According to hybrid DFT (HSE06), an aluminum–phosphorus defect pair (AlGe–PGe) in quartz-type germanium oxide (charge +1, spin 1/2, about C1 symmetry, nucleus: P with 4 O at 1.52 to 1.55 Å, part of the defect, 4.12 Å from the atom with the most spin) (remark: HSE06, which gave the structure, may spread the hole too far; the isotropic part lacks core polarization) has an isotropic ³¹P hyperfine coupling a of -0.57 MHz and an axial ³¹P hyperfine coupling b (A∥ = a + 2b) of 0.39 MHz.
At the HSE06 on r²SCAN geometries level, an O atom (bonded to 2 In and 1 Ga; 1.80 Å from the defect) at interstitial H (charge +1; as a hydroxyl; nearest metals Ga at 2.5 Å, In at 2.7 Å, In at 2.9 Å, Zn at 3.1 Å and Ga at 3.1 Å) in a-In–Ga–Zn–O with cation ratio In:Ga:Zn = 2:3:1 (remark: such values missed their lab check; a learned potential made the glass; the sign means little, as η is near 1) shows a quadrupole coupling C_Q of ¹⁷O of 4.10 MHz.